We ran r2SCAN on r2SCAN+rVV10 geometries on a surface Mo atom (bonded to 2 O and 10 Mo, and to O of the adsorbate; 1.1 Å below the adsorbate-free surface's top heavy atom) beside reacted SiMe3(OMe) (split into C3H9Si (on O) and CH3O (on Mo)) on Mo(110)-(2×1)-O (θ = 1/2, 3-fold hollow sites) (surface coverage 0.89 nm⁻²) (remark: other products may be lower) and found that its Q$_{Bader}$ of Mo (ground state) is 0.69 e and its Bader charge of Mo with the core hole (hole charge included) is 0.25 e.